We ran HISS on lithium niobite (NbLiO<sub>2</sub>) (+2% (10-10) biaxial strain) and found that its lowest optical phonon frequency at Γ (imaginary shown as negative) is 58.93 cm-1.